First-principles data

Os2O5 (C2/m) was studied in rSCAN (remark: doubtful: it includes the strain energy of another functional's geometry), where its formation energy equals -0.93 eV/atom. MoTi3C2N2 (Cmmm) was studied in r2SCAN+SOC, where its formation energy equals -1.23 eV/atom. Within SCAN, Al3LaC3 (P6_3/mmc) (remark: doubtful: it includes the strain energy of another functional's geometry) is found to have a formation energy of -0.29 eV/atom. TaNb3AsBi3 (Pmm2) was studied in OFR2, where its formation energy equals 0.10 eV/atom.